Simulation summary

Calculations on V15Cr (Cmmm) with DFT (PBEsol) yield a density of states within about 0.4 eV of the Fermi level of 1.537 states/eV per atom.
Calculations on U2CoS5 (C2/c) with DFT-LDA yield a density of states within about 0.4 eV of the Fermi level of 1.550 states/eV per atom, a spin polarisation near the Fermi level of 53.99 % and a largest spin moment on one atom of 1.576 μB.